According to rev-vdW-DF2, the reaction Ru(CH3)Cp(CO)2* → Ru(cyclo[CCHCHCHCH])(CH3)(CO)2* + H* on Ru(0001) precovered with 6.3 CH3 per nm² (1.59 nm² cell) (remark: the layer rearranges into a higher form than its reference, and a lower one may exist; the search may have missed a lower arrangement of the layer) has a C-H distance in the transition state (breaking bond) of 1.53 Å, a magnitude of the transition state's imaginary frequency (rigid slab) of 826 cm-1, a net Bader charge on the adsorbate in the transition state of -1.17 e and a zero-point correction to the forward barrier of -0.16 eV. At the rev-vdW-DF2 level, Ta(CH3)3Cl2* → Ta(CH2)(CH3)2Cl2* + H* on the Al-terminated Al3Ta(110) surface with 7.2 CH3/nm² preadsorbed (1.4 nm² cell) (remark: the layer has a lower arrangement that the search missed; a lower path may have been missed) shows a C-H distance in the transition state (breaking bond) of 1.65 Å, a magnitude of the transition state's imaginary frequency (rigid slab) of 1330 cm-1, a net Bader charge on the adsorbate in the transition state of -0.78 e and a zero-point correction to the forward barrier of -0.19 eV. According to rev-vdW-DF2, the reaction Cu(hfac)(vtms)* → Cu(CF3C(O)CC(CF3)O)(vtms)* + H* on Al-terminated θ-CuAl2(001) precovered with 1.6 CH3CH(CH2)CH3 per nm² (1.83 nm² cell, hfac: hexafluoroacetylacetonate, vtms: vinyltrimethylsilane, SiC5H12) (remark: the layer has a lower arrangement that the search missed) has a C-H distance in the transition state (breaking bond) of 1.76 Å, a magnitude of the transition state's imaginary frequency (rigid slab) of 1071 cm-1, a net Bader charge on the adsorbate in the transition state of -3.53 e and a zero-point correction to the forward barrier of -0.24 eV. At the rev-vdW-DF2 level, the reaction hfac* + O* → CF3C(O)CC(CF3)O* + OH* on Ir(100) (hfac: hexafluoroacetylacetonate) (remark: the barrier may be too low, as DFT didn't follow the whole path) shows a C-H distance in the transition state (breaking bond) of 1.58 Å, a H-O distance in the transition state (forming bond) of 1.11 Å, a magnitude of the transition state's imaginary frequency (rigid slab) of 487 cm-1, a net Bader charge on the adsorbate in the transition state of -1.67 e and a zero-point correction to the forward barrier of -0.15 eV. At the rev-vdW-DF2 level, the reaction Ru(tmm)(CO)3* → Ru(CH2C(CH)CH2)(CO)3* + H* on Al/Ru-terminated RuAl(110) (tmm: trimethylenemethane) shows a C-H distance in the transition state (breaking bond) of 1.58 Å, a magnitude of the transition state's imaginary frequency (rigid slab) of 802 cm-1, a net Bader charge on the adsorbate in the transition state of -2.02 e and a zero-point correction to the forward barrier of -0.15 eV. According to rev-vdW-DF2, CHNH2(ads) → CNH2(ads) + H(ads) on Al-terminated D023-ZrAl3(110) has a C-H distance in the transition state (breaking bond) of 1.73 Å, a magnitude of the transition state's imaginary frequency (rigid slab) of 841 cm-1, a net Bader charge on the adsorbate in the transition state of -2.00 e and a zero-point correction to the forward barrier of -0.18 eV. At the rev-vdW-DF2 level, Mo(CH2CHCHCH2)3* → Mo(CH2CHCHCH2)2(CH2CHCCH2)* + H* on Mo(110) precovered with 11.4 H/nm² (1.75 nm² cell) shows a C-H distance in the transition state (breaking bond) of 1.69 Å, a magnitude of the transition state's imaginary frequency (rigid slab) of 811 cm-1, a net Bader charge on the adsorbate in the transition state of -2.31 e and a zero-point correction to the forward barrier of -0.13 eV. According to rev-vdW-DF2, the reaction W(CH3)6* + O* → W(CH2)(CH3)5* + OH* on W(110) has a C-H distance in the transition state (breaking bond) of 1.60 Å, a H-O distance in the transition state (forming bond) of 1.11 Å, a magnitude of the transition state's imaginary frequency (rigid slab) of 624 cm-1, a net Bader charge on the adsorbate in the transition state of -1.22 e and a zero-point correction to the forward barrier of -0.14 eV. According to rev-vdW-DF2, the reaction Pt(CH3)3(Cp)* → Pt(CH2)(CH3)2(Cp)* + H* on Si-terminated PtSi(011) (axes b < a < c) precovered with 5.7 I per nm² (1.58 nm² cell) has a C-H distance in the transition state (breaking bond) of 1.94 Å, a magnitude of the transition state's imaginary frequency (rigid slab) of 142 cm-1, a net Bader charge on the adsorbate in the transition state of -0.13 e and a zero-point correction to the forward barrier of -0.14 eV. At the rev-vdW-DF2 level, the reaction MoH2Cp2* → MoH2(cyclo[CCHCHCHCH])(Cp)* + H* on Si-terminated tetragonal MoSi2(112) precovered with 7.3 H per nm² (1.65 nm² cell) shows a C-H distance in the transition state (breaking bond) of 1.28 Å, a magnitude of the transition state's imaginary frequency (rigid slab) of 196 cm-1, a net Bader charge on the adsorbate in the transition state of 0.13 e and a zero-point correction to the forward barrier of -0.12 eV. At the rev-vdW-DF2 level, the reaction Rh(CH2CHCH2)3* → Rh(CH2CHCH2)2(CH2CHCH)* + H* on Rh(211) precovered with 2.2 CH2CHCH2 per nm² (1.78 nm² cell) shows a C-H distance in the transition state (breaking bond) of 1.47 Å, a magnitude of the transition state's imaginary frequency (rigid slab) of 698 cm-1, a net Bader charge on the adsorbate in the transition state of -0.41 e and a zero-point correction to the forward barrier of -0.10 eV. At the rev-vdW-DF2 level, the elementary step CH3CHCHC* → CH3CCHC* + H* at the Co/Si-terminated (110) surface of CoSi2 shows a C-H distance in the transition state (breaking bond) of 1.80 Å, a magnitude of the transition state's imaginary frequency (rigid slab) of 623 cm-1, a net Bader charge on the adsorbate in the transition state of -2.07 e and a zero-point correction to the forward barrier of -0.15 eV. According to rev-vdW-DF2, CHOH* dissociation to COH* + H* over Si-terminated HfSi(210) (lattice constants b < c < a) has a C-H distance in the transition state (breaking bond) of 1.70 Å, a magnitude of the transition state's imaginary frequency (rigid slab) of 962 cm-1, a net Bader charge on the adsorbate in the transition state of -1.51 e and a zero-point correction to the forward barrier of -0.15 eV. At the rev-vdW-DF2 level, the surface reaction CH3CHCH2(ads) → CH2CHCH2(ads) + H(ads) on Al/Co-terminated CoAl(110) initially covered with AlCl at 6.6 per nm² (0.91 nm² cell) (remark: the layer rearranges into a higher form than its reference, and a lower one may exist) shows a C-H distance in the transition state (breaking bond) of 1.49 Å, a magnitude of the transition state's imaginary frequency (rigid slab) of 837 cm-1, a net Bader charge on the adsorbate in the transition state of -0.69 e and a zero-point correction to the forward barrier of -0.09 eV. According to rev-vdW-DF2, the reaction ScCp2Cl* → Sc(cyclo[CCHCHCHCH])CpCl* + H* on Al/Sc-terminated Al3Sc(111) precovered with 5.4 C2H5 per nm² (2.03 nm² cell) (remark: the barrier may be too high, as the path starts above the reactants' lowest state) has a C-H distance in the transition state (breaking bond) of 1.50 Å, a magnitude of the transition state's imaginary frequency (rigid slab) of 889 cm-1, a net Bader charge on the adsorbate in the transition state of -1.06 e and a zero-point correction to the forward barrier of -0.20 eV. According to rev-vdW-DF2, the elementary step cyclo[CH2CH2CH2CH2CH2CH2]* → cyclo[CH2CH2CH2CH2CH2CH]* + H* on Si-terminated C49 TiSi2(021), axes a < c < b has a C-H distance in the transition state (breaking bond) of 1.75 Å, a magnitude of the transition state's imaginary frequency (rigid slab) of 1026 cm-1, a net Bader charge on the adsorbate in the transition state of -0.42 e and a zero-point correction to the forward barrier of -0.18 eV. According to rev-vdW-DF2, CH3CH(CH2)NC(CH2)NCH(CH3)CH3* → CH3CH(CH3)NC(CH2)NCH(CH2)CH2* + H* on the Ni/Si-terminated NiSi(010) surface (lattice parameters b < a < c) has a C-H distance in the transition state (breaking bond) of 1.69 Å, a magnitude of the transition state's imaginary frequency (rigid slab) of 779 cm-1, a net Bader charge on the adsorbate in the transition state of -2.20 e and a zero-point correction to the forward barrier of -0.15 eV. At the rev-vdW-DF2 level, the reaction TiCpCl3* → Ti(cyclo[CCHCHCHCH])Cl3* + H* on Al-terminated γ-TiAl(110) precovered with 3.7 CH3CH(CH2)CH3 per nm² (1.37 nm² cell) (remark: the surface itself rearranges; the layer rearranges into a higher form than its reference, and a lower one may exist; may include a further rebuilding of the surface) shows a C-H distance in the transition state (breaking bond) of 1.54 Å, a magnitude of the transition state's imaginary frequency (rigid slab) of 969 cm-1, a net Bader charge on the adsorbate in the transition state of -1.81 e and a zero-point correction to the forward barrier of -0.21 eV. According to rev-vdW-DF2, the surface reaction Co(CH2CHCH2)(CO)3(ads) → Co(CH2CHCH)(CO)3(ads) + H(ads) on Co/Si-terminated CoSi(100) initially covered with 5.1 I adatoms per nm² (1.56 nm² cell) has a C-H distance in the transition state (breaking bond) of 1.47 Å, a magnitude of the transition state's imaginary frequency (rigid slab) of 442 cm-1, a net Bader charge on the adsorbate in the transition state of -0.52 e and a zero-point correction to the forward barrier of -0.13 eV. According to rev-vdW-DF2, the reaction Ni(EtCp)* → Ni(cyclo[C(CHCH3)CHCHCHCH])* + H* on Al-terminated Ni2Al3(10-11) has a C-H distance in the transition state (breaking bond) of 1.85 Å, a magnitude of the transition state's imaginary frequency (rigid slab) of 393 cm-1, a net Bader charge on the adsorbate in the transition state of -2.39 e and a zero-point correction to the forward barrier of -0.21 eV. At the rev-vdW-DF2 level, the reaction Ni(iPr-amd)2* → Ni(CH3CH(CH3)NC(CH3)NC(CH3)CH3)(iPr-amd)* + H* on Al/Ni-terminated NiAl(110) precovered with 8.5 H per nm² (1.64 nm² cell, iPr-amd: N,N'-diisopropylacetamidinate) (remark: the barrier may be far too high, as the path may not begin at the reactant's lowest pose; the surface itself rearranges) shows a C-H distance in the transition state (breaking bond) of 1.69 Å, a magnitude of the transition state's imaginary frequency (rigid slab) of 618 cm-1, a net Bader charge on the adsorbate in the transition state of -0.96 e and a zero-point correction to the forward barrier of -0.18 eV. According to rev-vdW-DF2, the reaction of adsorbed 1,5-cyclooctadiene with adsorbed O to give cyclo[CH2CH2CHCHCH2CHCHCH]* and OH* on Pt(111) (cod: 1,5-cyclooctadiene) has a C-H distance in the transition state (breaking bond) of 1.32 Å, a H-O distance in the transition state (forming bond) of 1.25 Å, a magnitude of the transition state's imaginary frequency (rigid slab) of 1047 cm-1, a net Bader charge on the adsorbate in the transition state of -0.36 e and a zero-point correction to the forward barrier of -0.13 eV.